First-principles data

Q: What does r2SCAN meta-GGA give for Ba3PtO4 (P-1)?
A: The volumetric mass density is 7.47 g/cm3, the E$_{hull}$ (compound itself excluded from the hull) is -5 meV atom⁻¹ and the cohesive energy per atom is 5.23 eV per atom.

Q: What does r2SCAN meta-GGA give for W$_{3}$TaHf$_{2}$ (R$\bar{3}$m, no. 166)?
A: The magnetization M is 0.00 μ_B/atom.